First-principles data

- BaNd2MnS5 in I4/mcm: r²SCAN (remark: 4f levels left out; 4f moments left out) slope of Eg versus pressure -43.4 meV/GPa, theoretical ∂Eg/∂(ln V) 2.74 eV, theoretical direct-gap volume deformation potential aV 1.86 eV, logarithmic derivative of the magnetic moment with respect to volume 0.09, B 63.1 GPa
- Ba5O21Tm8Zn4 in I4/m: r²SCAN (remark: 4f levels left out) slope of Eg versus pressure -0.2 meV/GPa, theoretical ∂Eg/∂(ln V) 0.02 eV, theoretical direct-gap volume deformation potential aV -0.12 eV, B 138 GPa
- HoMn2O5 in Pbam: r2SCAN+U (remark: 4f levels left out; 4f moments left out) slope of Eg versus pressure 6.6 meV/GPa, theoretical ∂Eg/∂(ln V) -1.15 eV, theoretical direct-gap volume deformation potential aV -1.05 eV, logarithmic derivative of the magnetic moment with respect to volume 0.28, B 173 GPa
- Hg2Mg3Se5 in I-4m2: r2SCAN+rVV10 slope of Eg versus pressure 41.1 meV/GPa, theoretical ∂Eg/∂(ln V) -2.12 eV, theoretical direct-gap volume deformation potential aV -2.12 eV, B 51.6 GPa
- BaP2Zn2 in I4/mmm: r²SCAN slope of Eg versus pressure -37.2 meV/GPa, theoretical ∂Eg/∂(ln V) 2.25 eV, B 60.5 GPa
- YInO3 in P63/mmc: r²SCAN slope of Eg versus pressure 26.9 meV/GPa, theoretical ∂Eg/∂(ln V) -4.26 eV, B 158 GPa
- C24H24CoN6O4 in P-1: r2SCAN+rVV10 slope of Eg versus pressure -23.8 meV/GPa, theoretical ∂Eg/∂(ln V) 0.38 eV, theoretical direct-gap volume deformation potential aV 0.32 eV, logarithmic derivative of the magnetic moment with respect to volume 0.00, B 16.1 GPa
- α-potassium ditelluride: r2SCAN+rVV10 slope of Eg versus pressure -98.9 meV/GPa, theoretical ∂Eg/∂(ln V) 1.57 eV, theoretical direct-gap volume deformation potential aV 0.13 eV, B 15.8 GPa